{"formula": "amorphous InGaZnO4 (a-InGaZnO4)", "case": "Zn atom (bonded to 4 O; 2.95 Å from the defect) at an O vacancy (charge +2; the missing O was bonded to 1 In, 1 Ga and 1 Zn; nearest metals In at 2.1 Å, Zn at 2.2 Å, Ga at 2.4 Å, Zn at 2.9 Å and Zn at 3.0 Å)", "xc": "r²SCAN", "remark": "such values missed their lab check; a learned potential made the glass", "C_Q (e²qQ/h) of ⁶⁷Zn [MHz]": 22.8, "asymmetry parameter η of the electric field gradient tensor": 0.76}